{"formula": "tetragonal VCu₂NaS₄", "sg": "P4̄2m", "case": "-1.2% uniaxial strain along [110]", "xc": "DFT (r2SCAN)", "m_e* [mₑ]": 2.95}
{"formula": "MgCdZn2S4", "sg": "I-42m", "xc": "DFT-PBEsol", "m_e* [mₑ]": 0.18}
{"formula": "SnHgSe2", "sg": "I-42d", "xc": "vdW-DF3-opt2", "remark": "doubtful: the gap is so narrow that the bands may be inverted", "m_e* [mₑ]": 0.33}
{"formula": "tetragonal Zn₂HgSnS₄", "sg": "I4̄2m", "case": "-1% biaxial strain in the (001) plane", "xc": "DFT (r2SCAN)", "remark": "doubtful", "m_e* [mₑ]": 0.66}
{"formula": "CsSe3", "sg": "P-1", "case": "+1.6% uniaxial strain along [001]", "xc": "DFT (r2SCAN)", "m_e* [mₑ]": 1.06}
{"formula": "tetragonal AlAg₂BSe₄", "sg": "I4̄", "xc": "r2SCAN+D3(BJ)", "m_e* [mₑ]": 0.16}
{"formula": "tetragonal Ag₂SrF₈", "sg": "I422", "xc": "DFT-PBEsol", "m_e* [mₑ]": 3.03}
{"formula": "monoclinic Cd₃S₂Te", "sg": "Cm", "case": "+3% biaxial strain in the (001) plane", "xc": "DFT-PBEsol", "m_e* [mₑ]": 0.08}